C14 Laves phase Fe2Ta / revPBE+D3 / magnetization M: 0.15 μ_B/atom
hexagonal Be (beryllium) (No. 194) / SCAN (remark: the same as without the splitting, since it has no polar mode) / top Γ-point phonon frequency ν_max with the long-range dipole-dipole (LO-TO) correction: 692 cm⁻¹
V4O7 (P-1) / r2SCAN+U / V spin moment: 1.43 Bohr magnetons
MnP-type palladium monogermanide (No. 62) / revPBE / ΔHf: -0.43 eV/atom